Computed values

| Formula | Symmetry | Functional | Remark | DOS near E_F (about ±0.2 eV) [states/eV per atom] |
|---|---|---|---|---|
| rock-salt AgF | Fm-3m | PBEsol | doubtful | 0.224 |